Computed values

When GeO2 (rutile, P42/mnm) is measured, the highest zone-centre phonon is 870 cm⁻¹ (single crystal, B2g, Raman). germania (GeO2) in I4/m was studied in SevenNet-0+D3(BJ) (machine-learned potential) (remark: without LO-TO splitting), where its highest zone-center phonon frequency equals 762 cm⁻¹. Cu3AgCl4 in I-42m (+1.6% biaxial strain in the (001) plane) was studied in HSEsol (remark: without LO-TO splitting), where its highest zone-center phonon frequency equals 243 cm⁻¹. Al4Si in I4/m was studied in MACE-MPA-0 (machine-learned potential) (remark: without LO-TO splitting), where its highest zone-center phonon frequency equals 260 cm⁻¹. NbIrSi2 in Pmc21 was studied in DFT (PBEsol) (remark: without LO-TO splitting), where its highest zone-center phonon frequency equals 492 cm⁻¹. Within DFT (PBEsol), HfThF8 in I-4m2 (remark: without LO-TO splitting) is found to have a highest zone-center phonon frequency of 561 cm⁻¹. HfFeGa5 in P4/mmm (-3.6% uniaxial strain along [100], other dimensions held) was studied in r2SCAN meta-GGA (remark: without LO-TO splitting), where its highest zone-center phonon frequency equals 342 cm⁻¹. Ta2O5 in Cmmm (+4.5% shear strain between [001] and [100]) was studied in r²SCAN+D3(BJ) (remark: without LO-TO splitting), where its highest zone-center phonon frequency equals 866 cm⁻¹. CuPdSn8 in C222 was studied in SevenNet-l3i5 (machine-learned potential) (remark: without LO-TO splitting), where its highest zone-center phonon frequency equals 131 cm⁻¹.